When N on S's site in CuInHfS4 (Imma) (site 8h at 0 0.01 0.25) is calculated with DFT-HSE06, the transition level above valence band (+1/-1) is 0.20 eV and the transition level below conduction band (+1/-1) is 1.09 eV.
We ran DFT-HSE06 on a substitutional nitrogen impurity at the oxygen site in La3O6Y (Ia-3) (remark: further charges may be stable) and found that its transition level above valence band (+3/+2) is 1.12 eV, its transition level below conduction band (+3/+2) is 3.41 eV, its transition level above valence band (+2/0) is 1.67 eV, its transition level below conduction band (+2/0) is 2.87 eV, its transition level above valence band (0/-1) is 2.21 eV and its transition level below conduction band (0/-1) is 2.32 eV.